First-principles data

| Crystal | Symmetry | Case | Functional | Remark | Result |
|---|---|---|---|---|---|
| monoclinic AlB3N4 | No. 8 | - | rev-vdW-DF2 | - | lattice constant a 5.821 Å; lattice constant b 2.603 Å; lattice constant c 9.180 Å; density 2.803 g/cm³; mean distance to the nearest neighbour 1.517 Å; β of the conventional cell 100.4 ° |
| AgCuAl2S4 | I-42m | +1.5% biaxial strain in the (001) plane | HSE | - | calculated band gap 2.52 eV |
| orthorhombic ordered SiAs0.5P0.5 | No. 38 | lattice parameters set to Ge2AsP values | r²SCAN | - | density of states within about 0.4 eV of the Fermi level 0.207 states/eV per atom |
| triclinic AlTa2HfC4 | No. 1 | P1 chemical order, 58% hetero-pairs | rMS-RPBEl | doubtful: it includes the strain energy of another functional's geometry | formation energy -0.47 eV/atom |